Formula, System, Functional, Remark, ¹⁷O C_Q [MHz]
am-InGaZnO4, "O atom (bonded to 1 In, 1 Ga and 1 Zn at 1.89 to 2.07 Å), melt-quench model no. 6, without defects", HSE06 on r2SCAN geometries, such values missed their lab check; a learned potential made the glass, 5.16